Simulation summary

La<sub>2</sub>ScGe<sub>2</sub>(100) surface (P4/mbm, #127), slab thickness = 11.2 Å / HISS+SOC (remark: doubtful: it includes the strain energy of another functional's geometry) / surface energy σ: 1.32 J/m²
beta-ZnP2 (P21/c) / DFT (LDA) / ΔE<sub>f</sub>: -0.26 eV per atom; vs experiment: ZnP2 (phase not stated): formation enthalpy = -0.3513 eV/atom (298 K)
RhPt<sub>4</sub>Pd<sub>7</sub> (P-3m1, #164), zinc replacing palladium (Zn<sub>Pd</sub>) (site 4 of 4), dopant: Zn, 14.3% / hybrid DFT (HSE06) / density of states within about 0.4 eV of the Fermi energy: 0.940 states/eV per atom
Sr<sub>2</sub>AlBiO<sub>6</sub> (P2<sub>1</sub>/c, #14), germanium replacing aluminum (Ge<sub>Al</sub>), 1 out of 4 / DFT (PBEsol) / calculated widest gap in the density of states around E<sub>F</sub>: 1.987 eV / calculated occupied-unoccupied gap: 0.000 eV
Sc<sub>4</sub>IrRh<sub>3</sub>Pt<sub>4</sub>Zn<sub>4</sub> (P-43m, #215) / DFT (r2SCAN) / mass per unit volume: 11.70 g/cm3 / average distance from each atom to its closest neighbor: 2.704 angstrom / lattice constant a: 6.253 angstrom / average distance from Rh to its 8 nearest neighbors: 2.707 angstrom / average distance from Ir to its 8 nearest neighbors: 2.710 angstrom
RhNiCu<sub>2</sub> (R-3m, #166) / PET-OMat-S (machine-learned potential) / Voigt–Reuss–Hill shear modulus: 75.12 GPa / Hill-averaged Young's modulus: 197.6 GPa / c<sub>11</sub>: 311.9 GPa / c<sub>12</sub>: 129.9 GPa / c<sub>13</sub>: 106.2 GPa / c<sub>33</sub>: 299.2 GPa
Ga7As3Sb4 (Cm), neutral Sb-on-Ga antisite (site 4 of 7), 42-atom cell / DFT (r2SCAN) (remark: doubtful) / total magnetization of the cell: 0.143 μB / largest atomic spin magnetic moment: 0.027 μB
A15 Nb<sub>3</sub>Sb, tantalum replacing niobium (Ta<sub>Nb</sub>), 1 out of 24 / DFT (PBEsol) / density of states within about 0.4 eV of the Fermi energy: 0.708 states/eV per atom
W3Mo2 (R-3m) / PET-MAD-S 1.6 (machine-learned potential) / ΔE<sub>f</sub>: -0.01 eV per atom
Be<sub>2</sub>Re, film, in (10-10) orientation,, thickness ≈ 11 Å, Zn substituted for the outermost Be / DFT (r2SCAN) / density of states within about 0.2 eV of the Fermi energy: 0.424 states/eV per atom
Hf<sub>5</sub>PtZn<sub>4</sub>(101) surface (P4/mmm, #123), slab thickness = 6.5 Å / DFT (LDA) / E<sub>vac</sub> − E<sub>F</sub>: 4.36 eV
kesterite-type copper zinc germanium sulfide, Bi(Ge) center, 1 in 4 / DFT (r2SCAN) / lattice constant a: 5.354 angstrom / cell length c: 10.69 angstrom / average distance from the impurity site to the 4 nearest atoms: 2.607 angstrom / relative change in mean atomic volume: 3.328 %
ThAgAsO (P4/nmm, #129) / MS1 / density of states within about 0.4 eV of the Fermi energy: 0.025 states/eV per atom
Mn2CrGeS6 (R3), neutral Ge interstitial, 30-atom cell, from the pure elements / optB88-vdW (remark: doubtful: it includes the strain energy of another functional's geometry) / formation energy: 2.37 eV
CaZn<sub>2</sub>Sb<sub>2</sub>(10-11) surface (P-3m1, #164), slab thickness = 6.8 Å / DFT (PBEsol) / valence band maximum below the vacuum level: 4.29 eV
hexagonal Ga<sub>2</sub>S<sub>3</sub> (P6<sub>1</sub>, #169), manganese replacing gallium (Mn<sub>Ga</sub>) (site 1 of 2), 1 out of 12 / MACE-MPA-0 (machine-learned potential) / ΔE<sub>sub</sub>: 0.85 eV